r²SCAN+D3(BJ) run on RbLiSnCl6 (P312), (11-20) surface, 6.5 Å film finished: E_surf = 0.15 J/m^2
CHGNet 0.3.0 (machine-learned potential) run on rhombohedral Y₂NiZnO₆(11-20) surface (No. 148), 10.9 Å film finished: E_surf = 0.65 J/m^2
HSE06 run on hexagonal Ag₃CuIn₃(10-11) surface (No. 194), 7.6 Å film (remark: doubtful: it includes the strain energy of another functional's geometry) finished: E_surf = 0.69 J/m^2
HSE06 run on tetragonal Pb₂SSe(001) surface (No. 129), 12.3 Å film finished: E_surf = 0.12 J/m^2
PBEsol run on orthorhombic Fe₅As(010) surface (No. 65), 17.8 Å film finished: E_surf = 3.11 J/m^2
PET-MAD-S 1.6 (machine-learned potential) run on orthorhombic Ra₂PdO₃(100) surface (No. 71), 7.9 Å film finished: E_surf = 1.02 J/m^2
r2SCAN run on tetragonal LaIrPdGa₂(100) surface (No. 129), 8.5 Å film finished: E_surf = 1.18 J/m^2
BLYP run on MgLaZnIn2 (I-4m2), (100) surface, 9.0 Å film (remark: doubtful: it includes the strain energy of another functional's geometry) finished: E_surf = 0.72 J/m^2
PBEsol run on tetragonal CsRbH₂Cl₄(100) surface (No. 97), 3.6 Å film finished: E_surf = 0.13 J/m^2
BLYP run on tetragonal V₃Ni₂(110) surface (No. 139), 5.3 Å film (remark: doubtful: it includes the strain energy of another functional's geometry) finished: E_surf = 2.22 J/m^2
optB88-vdW run on Ga3PAs2 (Cmc21), (010) surface, 10.2 Å film (remark: doubtful: it includes the strain energy of another functional's geometry) finished: E_surf = 0.64 J/m^2
PBEsol run on trigonal MgZn₂N₂(10-11) surface (No. 164), 12.8 Å film finished: E_surf = 1.10 J/m^2